Computed values

the gas-phase ion-pair formation e⁻ + BH2(OSiMe3) → BH2⁺ + OSiMe3⁻ + e⁻; CCSD(T)//ωB97X-D3(BJ) (remark: not checked against measurements); thermodynamic energy threshold E_thr at 0 K 11.75 eV
pre-reaction complex of the gas-phase ligand exchange MoO2Br2 + Zn(C2H5)2 → MoO2(C2H5)Br + Zn(C2H5)Br, multiplicity: singlet; PBE0-D3(BJ)//ωB97X-D3(BJ) (remark: not checked against measurements); enthalpy relative to the separated reactants at 298 K -22.1 kJ/mol
amorphous SiO2 with 4.1 Si-CH3 per nm², etch step (*O)3Si(CH3) + HF(g) + HF(g) → (*O)2SiF(CH3) + *OH + HF(g) (HF breaking the Si-O back bond, with a second HF as the proton's relay), at the Si that starts bonded to O at 1.61, O at 1.64, O at 1.66 and C at 1.84 Å, whose 1.66 Å bond breaks, 1.45 nm² cell; rev-vdW-DF2//r²SCAN+rVV10 (remark: not checked against measurements; a better way to the gas may need less; may include the release of crowding strain; one patch of a glass that a learned potential made; one site of one small amorphous model); energy required to desorb the volatile reaction product 0.33 eV
monoclinic HfO2, Ba-on-Hf substitution (Ba_Hf), dopant-favourable growth limit, (Δμ_Ba, Δμ_Hf) = (-5.74, -9.21) eV with respect to the elements; r²SCAN with HSE06 band edges (remark: not converged with the cell's size; not checked against measurements); charge-state +2 formation energy (E_F at the VB maximum) 5.48 eV; charge-state 0 formation energy (E_F at the VB maximum) 6.46 eV; charge-state -2 formation energy (E_F at the VB maximum) 8.87 eV; defect formation energy at mid-gap 3.19 eV
TiSi2 (Fddd), off-center Cl on Ti's site, with a the shortest axis and c the longest; r²SCAN + defect scattering theory (remark: not checked against measurements); orientationally averaged specific residual resistivity (dilute limit) 30.8 μΩ cm per at.%; a-axis residual resistivity per atomic percent in the dilute limit 28.0 μΩ cm per at.%; dρ_0,b/dc (c → 0) 32.2 μΩ cm per at.%; out-of-plane (c-axis) residual resistivity per at.%, dilute limit 32.2 μΩ cm per at.%
aqueous-phase Si–Cl bond breaking induced by the HF2⁻ ion in Si(SiH3)3–Cl (model cluster for halogen-etched silicon), with 3 extra explicit water molecules and 1 M etchant, via an associative route other than the lowest route identified; ωB97M-V/SMD//B3LYP-D4 (remark: this method missed its lab check; rough, as a constrained structure stands in for a saddle); Gibbs free energy of activation ΔG‡ at 25 °C for the greatest climb from the reactants or any previously reached minimum 68.8 kJ/mol
Ta(HN(CH3)2)N adsorbed on N-terminated ε-TaN(10-11); optB88-vdW//rev-vdW-DF2 (remark: the same calculation in rev-vdW-DF2 missed its lab check); E_f (vs. Ta(s), CH4(g), NH3(g), H2(g)) -0.54 eV
amorphous In-Zn-O with In:Zn = 5:1, O atom (bonded to 2 In and 2 Zn; 3.70 Å from the defect) at interstitial H (charge +1; as a hydroxyl; nearest metals In at 2.4 Å, Zn at 2.5 Å, In at 2.6 Å, Zn at 2.9 Å and In at 3.2 Å); r²SCAN (remark: not checked against measurements; a learned potential made the glass; without the cell's charged background, about 0.2 eV higher per unit of positive charge; with the core hole its sign may differ); O 1s binding energy shift without final-state effects, relative to the O average in the defect-free film -0.23 eV; initial-state O 1s core-level binding energy shift relative to the same atom in the defect-free structure 0.05 eV
Ga dangling bond (backed by three N) with Ge in place of the Ga near the interface of Al2SiO5 on GaN(0001), 0.8 Å inside GaN from interface 1, Al2SiO5/GaN on the (0001) Ga face; HISS (remark: one site in one model; shallow levels aren't counted); stable charge state at the VBM of GaN 2 e; stable charge state at the CBM of GaN 0.00 e
SrTiO3 (perovskite), +2% biaxially strained (110) film, Cc structure; DFT-LDA (remark: not checked against measurements; its symmetry isn't settled); E(strained) − E(stress-free) 46.1 meV per formula unit; mean biaxial stress (negative if compressive) 6.2 GPa
Hg3Ca (P63/mmc, hexagonal), r2SCAN-relaxed structure; HSE06 + Boltzmann transport with a constant mean free path (remark: not checked against measurements); transverse orbital magnetoresistance ratio averaged over three axes for field times mean free path of 100 T nm 4.7 %; transverse orbital magnetoresistance ratio averaged over three axes for field times mean free path of 1000 T nm 80 %; relative resistivity change from orbital motion in a longitudinal magnetic field, averaged over three axes at Bℓ = 100 T nm 2.6 %; relative resistivity change from orbital motion in a longitudinal magnetic field, averaged over three axes at Bℓ = 1000 T nm 38 %
wurtzite GaN with Lu on 50% of the cation sites, stress-free, one quasi-random Ga24Lu24N48 cell; r²SCAN (remark: not checked against measurements); open-circuit longitudinal sound velocity along the c axis 5.02 km/s
monoclinic P21/c HfO2 co-doped with Sc (6.25%) and W (3.12%) on the cation sublattice, fully relaxed, single Hf29Sc2WO64 SQS; HSE; ⟨ε^S⟩, static relative permittivity 17.6; lowest eigenvalue of the clamped static dielectric tensor 14.5; intermediate principal low-frequency dielectric constant at constant strain, ionic plus electronic 18.1; largest principal static relative permittivity ε^S 20.1
V_O near the SiO2/Al0.25Ga0.75N interface on the polar faces of Al0.25Ga0.75N, 1.0 Å into the amorphous SiO2 from interface 1, the metal face, (0001), of Al0.25Ga0.75N against SiO2, total charge 0, reaction: the O vacancy + H2 → 2 H on its cations; r²SCAN (remark: one path at one site in one model; not checked against measurements); TS energy referenced to the separated reactants, neutral site and gas-phase H2 0.97 eV; E_FS − E(site⁰) − E(H2, gas) -0.36 eV
Al (Fm-3m, cubic), vanadium on a lattice site; r²SCAN (remark: it's magnetic in only some functionals); defect relaxation volume (216-site supercell) -3.1 Å^3; nearest defect atom–Al distance 2.78 Å; on-site magnetic moment of the V point defect, component along the net moment of the supercell 1.60 μ_B
InAs (F-43m) at a substitutional Si doping level of 2.8×10²⁰ cm⁻³ (In-site dopant fraction x = 1.56%), neutral dopants in a periodic supercell, lattice constants fixed at the undoped r2SCAN+rVV10 values, without SOC; LAK on r²SCAN geometries (remark: the same calculation in HSE06 missed its lab check; the Fermi level is uncertain; the sampled k-points may miss some valleys); Fermi level with the valence band maximum set to zero 1.611 eV; blue shift of the absorption edge 1.103 eV